| Crystal | Case | Theory | Remark | Result |
|---|---|---|---|---|
| substrate-free HfO₂ film 4 cation layers thick, cut parallel to the (110) plane of the tetragonal P42/nmc crystal | (a, b, c) = (3.6, 3.6, 5.2) Å for indexing, 2:1 F-for-O exchange on both faces, 2 O replaced per face per 26 Å² cell | PBEsol on r²SCAN+rVV10 geometries | not checked against measurements; the film left that phase as it relaxed, and what it became depends on the search | excess energy per surface area (mean of both faces, relative to the crystal and free HF and H2O at 0 K) -1.520 J/m²; energy relative to the bulk monoclinic (P21/c) phase and free HF and H2O at 0 K -481.9 meV per cation; magnitude of the difference between its faces' vacuum levels 0.00 eV |
| a free-standing (001) film of 6 cation layers cut from polar orthorhombic (Pca21) ZrO2 | polar axis c, with 1 × (O replaced by NH) on each face per 27 Å² cell, faces named by its polarization as cut | r²SCAN+rVV10 | not checked against measurements; the film left that phase as it relaxed, and what it became depends on the search | excess energy per surface area (mean of both faces, relative to the crystal and free NH3 and H2O at 0 K) 2.406 J/m²; energy relative to the bulk monoclinic (P21/c) phase and free NH3 and H2O at 0 K 702.8 meV per cation |